Calculated properties

* diamond cubic Si [Fd-3m], Al on Si's site next to interstitial C, charge 0, spin 1/2, about C2v symmetry, nucleus: Si with 1 C at 1.82 Å and 3 Si at 2.33 to 2.46 Å, 1.82 Å from the atom with the most spin, mean of 2 alike: HSE06 hybrid DFT Voronoi spin population of the atom 0.011 electrons, N_s↑ − N_s↓ in the atom's PAW sphere -0.004 electrons, N_p↑ − N_p↓ in the atom's PAW sphere -0.012 electrons, d-orbital spin population in the atom's PAW sphere 0.013 electrons